When Be2Zn4Se2TeS3 [Cm] is calculated with PET-OMat-S (machine-learned potential), the shear sound speed (polycrystalline) is 2.774 km/s and the elastic Debye temperature θ_D is 334.8 K.
We ran PBEsol on Ti6CdCu2 [Fmmm, orthorhombic] and found that its shear sound speed (polycrystalline) is 2.654 km/s and its elastic Debye temperature θ_D is 353.9 K.
When ordered Mg0.5Cd0.5O [R3m, rhombohedral] is calculated with PBEsol, the shear sound speed (polycrystalline) is 2.374 km/s and the elastic Debye temperature θ_D is 331.8 K.
We ran PBEsol on Al3GaTiO8 [Cm] and found that its shear sound speed (polycrystalline) is 4.722 km/s and its elastic Debye temperature θ_D is 715.4 K.
We ran PBEsol on Au6In [C2/m, monoclinic] and found that its shear sound speed (polycrystalline) is 1.136 km/s and its elastic Debye temperature θ_D is 148.1 K.
When Cd2Hg2SSe2Te [C2, monoclinic] is calculated with PBEsol, the shear sound speed (polycrystalline) is 1.481 km/s and the elastic Debye temperature θ_D is 161.9 K.
When GaAl2PAs2 [I-4m2, tetragonal] is calculated with PBEsol, the shear sound speed (polycrystalline) is 3.339 km/s and the elastic Debye temperature θ_D is 394.5 K.
When CsBiSeS [Cm, monoclinic] is calculated with PBEsol, the shear sound speed (polycrystalline) is 1.760 km/s, the elastic Debye temperature θ_D is 185.1 K and the hole effective mass m_h* harmonically averaged over directions is 1.321 mₑ.
When Ca2RhNiGe2 [P-4m2] is calculated with PBEsol (remark: doubtful: two programs disagree under PBEsol), the shear sound speed (polycrystalline) is 1.966 km/s and the elastic Debye temperature θ_D is 245.7 K.
When Sr3CaSn2O8 [Pm, monoclinic] is calculated with rigid-ion Morse (force field), the shear sound speed (polycrystalline) is 3.085 km/s and the elastic Debye temperature θ_D is 419.4 K.
When ordered Al0.75In0.25Se [Pm-3m, cubic] is calculated with MACE-MPA-0 (machine-learned potential), the shear sound speed (polycrystalline) is 2.155 km/s and the elastic Debye temperature θ_D is 256.1 K.
We ran PBEsol on ScGe2NbO6 [Amm2, orthorhombic] and found that its shear sound speed (polycrystalline) is 2.616 km/s and its elastic Debye temperature θ_D is 369.1 K.
When V2Mn3Al [P4/mmm, tetragonal] is calculated with PBEsol, the shear sound speed (polycrystalline) is 3.840 km/s and the elastic Debye temperature θ_D is 561.6 K.
We ran SevenNet-0 (machine-learned potential) on Sr3Ca3Co2CuAl3 [Cm, monoclinic] and found that its shear sound speed (polycrystalline) is 1.596 km/s and its elastic Debye temperature θ_D is 171.7 K.
We ran PET-OMat-S (machine-learned potential) on Ta2Nb2Co4SiGe3 [I-42m, tetragonal] and found that its shear sound speed (polycrystalline) is 3.182 km/s and its elastic Debye temperature θ_D is 424.7 K.
When Zn3Sn3Sb4P2 [Cm, monoclinic] is calculated with MACE-MPA-0 (machine-learned potential), the shear sound speed (polycrystalline) is 1.714 km/s and the elastic Debye temperature θ_D is 187.2 K.